DFT results

Calculations on tetragonal Cu2BeSiSe4 [I-4] with r²SCAN yield a density ρ of 5.07 g/cc, a ΔE vs. competing phases of 3 meV per atom and a cohesive energy of 3.81 eV atom⁻¹.
With r²SCAN, we obtain for Fe5Sn [P-3m1] a density ρ of 8.38 g/cc, a ΔE vs. competing phases of 49 meV per atom, a cohesive energy of 4.38 eV atom⁻¹ and a density of states at the Fermi level of 0.56 per eV per atom.
Calculations on Y16Al15VO48 [P-1] with r2SCAN0 yield a density ρ of 5.45 g/cc and a ΔE vs. competing phases of 3 meV per atom.
With r2SCAN+rVV10, we obtain for tetragonal Cd3BeTe4 [I-42m] a density ρ of 5.73 g/cc, a ΔE vs. competing phases of 15 meV per atom and a cohesive energy of 2.72 eV atom⁻¹.
Calculations on orthorhombic TiTe5 [Cmcm] with LDA yield a density ρ of 6.41 g/cc, a ΔE vs. competing phases of 10 meV per atom and a density of states at the Fermi level of 0.23 per eV per atom.
With r²SCAN, we obtain for tetragonal Mn5Al2Si [I4/mmm] a density ρ of 5.74 g/cc, a ΔE vs. competing phases of 32 meV per atom, a cohesive energy of 3.77 eV atom⁻¹ and a density of states at the Fermi level of 0.51 per eV per atom.
With HSE06+D3, we obtain for monoclinic In7Sb25S48 [Cm] (NSP calculation) a density ρ of 4.57 g/cc.
With r²SCAN, we obtain for Zr8Ge7WO32 [I-4] a density ρ of 6.33 g/cc, a ΔE vs. competing phases of 39 meV per atom and a cohesive energy of 6.36 eV atom⁻¹.
With r²SCAN, we obtain for B2 ScAg [Pm-3m] a density ρ of 6.37 g/cc, a ΔE vs. competing phases of -22 meV per atom, a cohesive energy of 3.71 eV atom⁻¹ and a density of states at the Fermi level of 0.68 per eV per atom.
Calculations on orthorhombic Sc3AsS2 [Immm] with r²SCAN yield a density ρ of 4.06 g/cc, a ΔE vs. competing phases of 6 meV per atom, a cohesive energy of 5.42 eV atom⁻¹ and a density of states at the Fermi level of 0.46 per eV per atom.
With r2SCAN+rVV10, we obtain for triclinic Rh7TaSe36Cl24 [P1] a density ρ of 4.26 g/cc, a ΔE vs. competing phases of 51 meV per atom and a cohesive energy of 3.11 eV atom⁻¹.
With rev-vdW-DF2, we obtain for Sb8Te9 [R-3m] a density ρ of 6.37 g/cc, a ΔE vs. competing phases of -2 meV per atom and a density of states at the Fermi level of 0.01 per eV per atom.
Calculations on Pr2Co2Al [Immm] with GGA-PBEsol yield a density ρ of 7.30 g/cc, a ΔE vs. competing phases of 67 meV per atom and a density of states at the Fermi level of 0.82 per eV per atom.
With r2SCAN+rVV10, we obtain for orthorhombic Hg2CdTeSe2 [Cmc21] a density ρ of 7.20 g/cc, a ΔE vs. competing phases of 44 meV per atom, a cohesive energy of 2.11 eV atom⁻¹ and a density of states at the Fermi level of 0.00 per eV per atom.
With r2SCAN+rVV10, we obtain for rhombohedral NiB4 [R-3m] a density ρ of 4.67 g/cc, a ΔE vs. competing phases of 63 meV per atom, a cohesive energy of 6.06 eV atom⁻¹ and a density of states at the Fermi level of 0.16 per eV per atom.
Calculations on InRhO3 perovskite with r²SCAN yield a density ρ of 7.99 g/cc, a ΔE vs. competing phases of 47 meV per atom and a cohesive energy of 4.58 eV atom⁻¹.
With r²SCAN, we obtain for cubic UNi2Sn [Fm-3m] a density ρ of 11.54 g/cc, a ΔE vs. competing phases of 45 meV per atom, a cohesive energy of 4.77 eV atom⁻¹ and a density of states at the Fermi level of 1.26 per eV per atom.
Calculations on TlCuPS3 [P21/c] with r²SCAN yield a density ρ of 4.82 g/cc, a ΔE vs. competing phases of -7 meV per atom and a cohesive energy of 3.47 eV atom⁻¹.
With r²SCAN, we obtain for monoclinic scandium orthoniobate [C2/c] a density ρ of 5.09 g/cc, a ΔE vs. competing phases of 30 meV per atom and a cohesive energy of 6.95 eV atom⁻¹.
With r²SCAN, we obtain for monoclinic Bi5Se5S2 [C2/m] a density ρ of 7.21 g/cc, a ΔE vs. competing phases of 65 meV per atom, a cohesive energy of 2.85 eV atom⁻¹ and a density of states at the Fermi level of 0.24 per eV per atom.
With r²SCAN, we obtain for hexagonal CaZnGe [P63/mmc] a density ρ of 4.57 g/cc, a ΔE vs. competing phases of -71 meV per atom, a cohesive energy of 3.10 eV atom⁻¹ and a density of states at the Fermi level of 0.09 per eV per atom.
Calculations on tetragonal LuBi2O4Br [P4/mmm] with r²SCAN yield a density ρ of 8.94 g/cc, a ΔE vs. competing phases of -49 meV per atom and a cohesive energy of 4.85 eV atom⁻¹.
Calculations on CaSm16Zn7Sb32 [I-42m] with r2SCAN+rVV10 yield a density ρ of 7.39 g/cc, a ΔE vs. competing phases of 45 meV per atom and a density of states at the Fermi level of 0.38 per eV per atom.
Calculations on orthorhombic ScCo2Ga3 [Cmcm] with r2SCAN+rVV10 yield a density ρ of 7.13 g/cc, a ΔE vs. competing phases of 77 meV per atom, a cohesive energy of 4.24 eV atom⁻¹ and a density of states at the Fermi level of 0.47 per eV per atom.
Calculations on orthorhombic Ag20Au15Sn [Pmm2] with r²SCAN yield a density ρ of 13.77 g/cc, a ΔE vs. competing phases of 20 meV per atom, a cohesive energy of 3.17 eV atom⁻¹ and a density of states at the Fermi level of 0.26 per eV per atom.
Calculations on tetragonal Na2ZnGeS4 [I-4] with r²SCAN yield a density ρ of 2.85 g/cc, a ΔE vs. competing phases of 10 meV per atom and a cohesive energy of 3.39 eV atom⁻¹.
Measurements on YbFeO3 (Pnma) find a density of 8.353 g/cm³ (single crystal, X-ray density, X-ray diffraction). With r²SCAN, we obtain for orthorhombic YbFO a density ρ of 8.40 g/cc and a cohesive energy of 5.62 eV atom⁻¹.
With r2SCAN+U+rVV10, we obtain for tetragonal CaCu2O2 [I41/amd] a density ρ of 5.19 g/cc and a ΔE vs. competing phases of 31 meV per atom.
Calculations on monoclinic ordered In0.75Al0.25N [Cm] with r2SCAN+rVV10 yield a density ρ of 6.31 g/cc, a ΔE vs. competing phases of 66 meV per atom and a cohesive energy of 4.32 eV atom⁻¹.
With r²SCAN, we obtain for monoclinic ordered Ta0.25Nb0.75VO5 [Pm] a density ρ of 3.54 g/cc, a ΔE vs. competing phases of 0 meV per atom and a cohesive energy of 6.42 eV atom⁻¹.
Experimentally, Ga2Se3 (phase not stated) has a cohesive energy of 3.37 eV per atom (heats of formation). Calculations on beta-gallium sesquiselenide with r²SCAN yield a density ρ of 4.95 g/cc, a ΔE vs. competing phases of -21 meV per atom and a cohesive energy of 3.36 eV atom⁻¹.
With r²SCAN, we obtain for orthorhombic CuGaSeS [I212121] a density ρ of 5.04 g/cc, a ΔE vs. competing phases of 8 meV per atom and a cohesive energy of 3.68 eV atom⁻¹.